Simulation summary

| formula | space group | case | method | remark | result |
|---|---|---|---|---|---|
| tetragonal CdZnK<sub>6</sub>H<sub>10</sub> | I-42m, No. 121 | - | PBEsol+D3 | - | volume 16.9 Å³/atom |
| Cs2AgCuO4 | Amm2 | (010) surface, 13.0 Å film | DFT (PBEsol) | - | computed smallest direct gap 0.889 eV |
| Pd3Tl2S2 | R-3m | neutral S-on-Tl antisite (6-fold site), 28-atom cell | MVS | - | D(E) averaged from about 0.4 eV below to about 0.4 eV above E<sub>F</sub> 0.526 states/eV per atom |
| orthorhombic AlAg<sub>5</sub>La<sub>6</sub> | Cmmm, No. 65 | - | r2SCAN meta-GGA | - | lattice parameter a 5.367 Å; b-axis lattice constant 16.17 Å; c lattice constant 7.699 Å; density 6.957 g/cm³; average nearest-neighbour interatomic distance 3.265 Å; smallest interatomic separation 3.206 Å |
| orthorhombic Al<sub>2</sub>CuPSe<sub>2</sub> | F222, No. 22 | - | r2SCAN meta-GGA | - | volume 21.2 Å³/atom |
| cubic Ru<sub>6</sub>Sc<sub>2</sub>B | Fm-3m, No. 225 | - | PBEsol+SOC | - | D(E) averaged from about 0.4 eV below to about 0.4 eV above E<sub>F</sub> 1.299 states/eV per atom |
| tetragonal Al<sub>2</sub>NbTi | P4/mmm, No. 123 | neutral antisite titanium on the aluminum sublattice (TiAl), periodic cell with 32 atoms | r2SCAN meta-GGA | - | D(E) averaged from about 0.4 eV below to about 0.4 eV above E<sub>F</sub> 0.615 states/eV per atom |
| rock-salt PbSe | Fm-3m | Ta substituting for Pb, 1 in 16 | HSE06 hybrid DFT | doubtful: it includes the strain energy of another functional's geometry | ΔE<sub>sub</sub> 2.49 eV |
| GaHg<sub>2</sub>CsSe<sub>4</sub> | - | (001) slab, ~9 Å thick, indexed on the ordered crystal's axes | vdW-DF | - | computed smallest direct gap 1.891 eV |
| cubic Sn<sub>4</sub>Ni<sub>4</sub>Ca<sub>3</sub> | I-43m, No. 217 | neutral antisite calcium on the tin sublattice (CaSn), periodic cell with 33 atoms | BEEF-vdW | - | D(E) averaged from about 0.4 eV below to about 0.4 eV above E<sub>F</sub> 0.629 states/eV per atom |
| cubic ordered TaW<sub>0.5</sub>Mo<sub>0.5</sub> | F-43m, No. 216 | neutral molybdenum-site vacancy (VMo), 32-atom simulation cell, with respect to the elemental phases | r2SCAN meta-GGA | - | defect formation energy 4.60 eV |
| tetragonal InNiSc<sub>2</sub> | P4/mmm, No. 123 | - | HSEsol | - | D(E) averaged from about 0.4 eV below to about 0.4 eV above E<sub>F</sub> 0.420 states/eV per atom |
| rhombohedral Ir<sub>3</sub>MoO<sub>8</sub> | R-3, No. 148 | fluorine-on-oxygen substitution (FO) (next to 3 Ir), substituted fraction x = 1/16 | v2-sregTM | - | D(E) averaged from about 0.4 eV below to about 0.4 eV above E<sub>F</sub> 0.381 states/eV per atom |
| rhombohedral AlZn<sub>8</sub>Mg<sub>3</sub> | R3m, No. 160 | germanium-on-aluminum substitution (GeAl), substituted fraction x = 1/4 | r2SCAN meta-GGA | - | ΔE<sub>sub</sub> 0.39 eV |
| Au4Ag | C2/m | In substituting for Au, 1 in 24 | r2SCAN meta-GGA | - | D(E) averaged from about 0.4 eV below to about 0.4 eV above E<sub>F</sub> 0.268 states/eV per atom |
| monoclinic BiScCa<sub>2</sub>O<sub>6</sub> | P2<sub>1</sub>/c, No. 14 | (010) face, 5.8 Å thick layer | HSE06 hybrid DFT | - | computed VBM–CBM gap 3.08 eV |
| triclinic Bi<sub>2</sub>Ag<sub>3</sub>CuO<sub>8</sub> | P-1, No. 2 | - | HSE06 hybrid DFT | - | D(E) averaged from about 0.4 eV below to about 0.4 eV above E<sub>F</sub> 0.356 states/eV per atom |
| monoclinic HfSe<sub>3</sub> | P2<sub>1</sub>/m, No. 11 | silicon-on-selenium substitution (SiSe) (site 1 of 3), 8.33% Si-doped | HSE06 hybrid DFT | - | computed energy of the lowest unoccupied state relative to the highest occupied state 0.000 eV |
| monoclinic Mn<sub>3</sub>TeO<sub>8</sub> | P2, No. 3 | neutral oxygen-site vacancy (VO) (site 4 of 4), periodic cell with 24 atoms | DFT (PBEsol) | - | D(E) averaged from about 0.4 eV below to about 0.4 eV above E<sub>F</sub> 0.294 states/eV per atom; near-E<sub>F</sub> spin polarization 24.87 %; M<sub>tot</sub> per cell 20 μB; maximum site-projected spin moment 3.278 μB |
| Ti2Pd2In | P4/mbm | (100) surface, 3.7 Å film | HISS | - | D(E) averaged from about 0.2 eV below to about 0.2 eV above E<sub>F</sub> 0.497 states/eV per atom |
| tetragonal BaSe<sub>2</sub>S | P-42<sub>1</sub>m, No. 113 | - | HSE03 | - | computed smallest direct gap 1.835 eV |
| Sr<sub>2</sub>HfCoO<sub>6</sub> | I4/mmm, no. 139 | N<sub>O</sub>, site fraction 1/18 | HSE06 hybrid DFT | - | M<sub>tot</sub> per cell 4 μB; maximum site-projected spin moment 0.985 μB |
| CaTiSb2 | R3m | (11-20) surface, 8.1 Å film | r2SCAN meta-GGA | - | D(E) averaged from about 0.2 eV below to about 0.2 eV above E<sub>F</sub> 0.459 states/eV per atom |
| tetragonal Pd<sub>2</sub>HfSr | P4/mmm, No. 123 | neutral antisite hafnium on the palladium sublattice (HfPd), periodic cell with 32 atoms | r²SCAN-L | - | D(E) averaged from about 0.4 eV below to about 0.4 eV above E<sub>F</sub> 0.711 states/eV per atom |
| Sc2HfZr2Co2 | P1 | - | DFT (PBEsol) | - | formation energy from the elements -0.24 eV per atom |
| tetragonal In<sub>2</sub>MgSe<sub>4</sub> | I-42m, No. 121 | - | DFT (PBEsol) | - | volume 27.7 Å³/atom |
| monoclinic GaIn<sub>4</sub>P<sub>2</sub>As<sub>3</sub> | C2, No. 5 | (100) face, 14.0 Å thick layer | r2SCAN meta-GGA | - | computed VBM–CBM gap 1.10 eV |
| IrPdGe2 | Pmn21 | (100) surface, 10.9 Å film | r2SCAN meta-GGA | - | E<sub>surf</sub> 1.61 J/m² |
| rhombohedral Y<sub>2</sub>MgGeO<sub>6</sub> | R-3, No. 148 | (11-20) face, 10.8 Å thick layer | HISS | doubtful: it includes the strain energy of another functional's geometry | E<sub>surf</sub> 1.25 J/m² |
| tetragonal Al<sub>4</sub>GaPt | I4<sub>1</sub>/amd, No. 141 | - | PET-OMat-S (machine-learned potential) | - | formation energy from the elements -0.48 eV per atom |
| trigonal Sn<sub>4</sub>In<sub>2</sub>CuAu | P3m1, No. 156 | - | r²SCAN+SOC | - | D(E) averaged from about 0.4 eV below to about 0.4 eV above E<sub>F</sub> 0.449 states/eV per atom |
| tetragonal ZnHgMg<sub>2</sub>S<sub>4</sub> | I-42m, No. 121 | - | HSE06 hybrid DFT | - | volume 22.7 Å³/atom |